First-principles data

compound; symmetry; case; functional; remark; result
adsorbed CH₃ on the Al/Ni-terminated (110) surface of NiAl at a cyclopentadienyl precoverage of 2.4 nm⁻²; -; slab cell with a surface area of 1.64 nm²; RPBE//rev-vdW-DF2; "the same calculation in rev-vdW-DF2 missed its lab check on clean surfaces; the search may have missed a lower arrangement of the layer"; adsorption energy (negative if bound) -0.87 eV
α-Al2O3; R-3c; Cl on O's site next to a vacancy of O, in the lowest form on its migration path; hybrid DFT (HSE06); "a rival form or path lies close; the pair may not be bound; not checked against measurements"; "lowest principal value of the elastic dipole (positive if it expands the crystal) (charge +3, Fermi level at the valence band top) 12.1 eV; middle principal value of the elastic dipole (positive if it expands the crystal) (charge +3, Fermi level at the valence band top) 18.6 eV; highest principal value of the elastic dipole (positive if it expands the crystal) (charge +3, Fermi level at the valence band top) 52.2 eV"
clean Ir(111); -; "reaction TiCl3* → TiCl2* + Cl* (further dissociation; following TiCl4 → TiCl3* + Cl*; the grafted Ti is bonded to three Ir of the surface), in-plane supercell area 1.02 nm²"; rev-vdW-DF2//r2SCAN+rVV10; not checked against measurements; "activation barrier 0.42 eV; reverse barrier 0.16 eV"
AlZr₂; No. 140; -; TASK; not checked against measurements; "ballistic conductance per area (across the (001) plane) 0.600 ×10¹⁵ S/m²; ballistic conductance per area (across the (100) plane) 0.463 ×10¹⁵ S/m²; ballistic conductance per area (across the (110) plane) 0.463 ×10¹⁵ S/m²; ballistic conductance per area (across the (101) plane) 0.613 ×10¹⁵ S/m²; ballistic conductance per area (across the (111) plane) 0.581 ×10¹⁵ S/m²; ballistic conductance per area (mean over all planes) 0.546 ×10¹⁵ S/m²"